DFT results

Task: estimate the r2SCAN result for Hf2Mn3Ga (space group P63/mmc).
Answer: formation energy per atom -0.30 eV atom⁻¹

Task: estimate the r2SCAN+rVV10 result for Ba3AsN (space group P63/mmc).
Answer: formation energy per atom -1.07 eV atom⁻¹

Task: estimate the r2SCAN result for Hf5GaSb3 (space group P63/mcm).
Answer: formation energy per atom -0.62 eV atom⁻¹

Task: estimate the r2SCAN result for YNi12B6 (space group Cmc21).
Answer: formation energy per atom -0.40 eV atom⁻¹

Q: What does r2SCAN+rVV10 give for BaAgSn2Se6 (space group C2/c)?
A: The formation energy per atom is -0.70 eV atom⁻¹.

Q: What does r2SCAN give for K2CmF6 (space group Immm)?
A: The formation energy per atom is -3.38 eV atom⁻¹.

Task: estimate the r2SCAN result for Sc8RhCu2 (space group C2/m).
Answer: formation energy per atom -0.32 eV atom⁻¹

Q: What does r2SCAN+U give for Cs2LiPuBr6 (space group P-3m1)?
A: The formation energy per atom is -2.00 eV atom⁻¹.

Q: What does r2SCAN give for Ca2SnN2 (space group Cmce)?
A: The formation energy per atom is -0.82 eV atom⁻¹.

Task: estimate the r2SCAN result for YTaN2 (space group P63/mmc).
Answer: formation energy per atom -1.64 eV atom⁻¹

Task: estimate the r2SCAN result for VMoCr2 (space group P4/mmm).
Answer: formation energy per atom 0.06 eV atom⁻¹

Q: What does r2SCAN+U give for V2OF5 (space group P1)?
A: The formation energy per atom is -3.03 eV atom⁻¹.

Task: estimate the r2SCAN result for Ti6PdN (space group P-1).
Answer: formation energy per atom -0.63 eV atom⁻¹

Task: estimate the r2SCAN result for hcp copper (space group P63/mmc).
Answer: formation energy per atom 0.01 eV atom⁻¹

Q: What does r2SCAN give for GdRh5Si3 (space group P63/m)?
A: The formation energy per atom is -1.01 eV atom⁻¹.

Q: What does r2SCAN+U+rVV10 give for MoO(AsO4) (space group P4/n)?
A: The formation energy per atom is -1.67 eV atom⁻¹.

Q: What does r2SCAN give for Mn6AlP4 (space group P-6m2)?
A: The formation energy per atom is -0.48 eV atom⁻¹.

Task: estimate the r2SCAN+rVV10 result for Rb2CdSnBr6 (space group R-3).
Answer: formation energy per atom -1.36 eV atom⁻¹

Task: estimate the r2SCAN result for Y3Sc (space group Pmmn).
Answer: formation energy per atom 0.02 eV atom⁻¹

Task: estimate the r2SCAN+U+rVV10 result for C2H14F2Fe2N2O10S2 (space group P-1).
Answer: formation energy per atom -1.11 eV atom⁻¹

Q: What does r2SCAN give for calcium neptunate (space group C2/m)?
A: The formation energy per atom is -3.23 eV atom⁻¹.

Q: What does r2SCAN give for CoRhZnSn (space group F-43m)?
A: The formation energy per atom is -0.23 eV atom⁻¹.

Task: estimate the r2SCAN result for Ti2V2Ga3 (space group Cmmm).
Answer: formation energy per atom -0.33 eV atom⁻¹

Q: What does r2SCAN+rVV10 give for KGdHgS3 (space group Cmcm)?
A: The formation energy per atom is -1.46 eV atom⁻¹.

Q: What does r2SCAN give for Sr3In4Al2 (space group Cm)?
A: The formation energy per atom is -0.49 eV atom⁻¹.

Task: estimate the r2SCAN result for LaRhIn5 (space group P4/mmm).
Answer: formation energy per atom -0.58 eV atom⁻¹

Q: What does r2SCAN give for LiCuV4O12 (space group C2)?
A: The formation energy per atom is -2.20 eV atom⁻¹.

Task: estimate the r2SCAN result for ScHf2Al6 (space group P6/mmm).
Answer: formation energy per atom -0.43 eV atom⁻¹

Task: estimate the r2SCAN result for CoNi3Si4 (space group Pm).
Answer: formation energy per atom -0.47 eV atom⁻¹

Q: What does r2SCAN give for TiAg3 (space group P4/nmm)?
A: The formation energy per atom is -0.03 eV atom⁻¹.

Q: What does r2SCAN+rVV10 give for Mg2GeTe4 (space group Pnma)?
A: The formation energy per atom is -0.59 eV atom⁻¹.

Task: estimate the r2SCAN+U result for MnTiO4 (space group P2/c).
Answer: formation energy per atom -2.54 eV atom⁻¹